Simulation summary

## am-InGaZnO4, O atom (bonded to 2 In and 2 Zn; 2.62 Å from the defect) at an O vacancy (charge +2; the missing O was bonded to 1 In, 2 Ga and 1 Zn; nearest metals Ga at 2.2 Å, Ga at 2.2 Å, In at 2.3 Å, Zn at 2.7 Å and In at 3.3 Å)
DFT (r2SCAN) results
remark: not checked against measurements; a learned potential made the glass; without the cell's charged background, about 0.2 eV higher per unit of positive charge; with the core hole its sign may differ
initial-state oxygen 1s core-electron binding energy minus its mean value in the film without defects: 0.60 eV
initial-state ΔBE(O 1s) vs. the same atom without the defect: 0.10 eV

## amorphous In-Ga oxide (In:Ga = 1:2), O atom (bonded to 1 In and 3 Ga; 2.34 Å from the defect) at an O vacancy holding one H (charge +1; as H on metal; the missing O was bonded to 1 In and 3 Ga; nearest metals Ga at 2.1 Å, Ga at 2.1 Å, In at 2.2 Å, Ga at 2.4 Å and Ga at 3.2 Å)
DFT (r2SCAN) results
remark: not checked against measurements; a learned potential made the glass; without the cell's charged background, about 0.2 eV higher per unit of positive charge; with the core hole its sign may differ
initial-state oxygen 1s core-electron binding energy minus its mean value in the film without defects: 0.45 eV
initial-state ΔBE(O 1s) vs. the same atom without the defect: 0.53 eV